Computed values

orthorhombic Sc3FeC4 (Immm, #71) by r2SCAN -> ρ 4.42 g/cm³, formation energy with respect to competing phases -17 meV per atom, cohesive energy 6.40 eV/atom, electronic density of states at the Fermi level N(E_F) 0.25 per eV per atom
hexagonal TiFe6Ge6 (P6/mmm, #191) by r2SCAN -> ρ 7.70 g/cm³, formation energy with respect to competing phases 7 meV per atom, cohesive energy 4.45 eV/atom, electronic density of states at the Fermi level N(E_F) 0.16 per eV per atom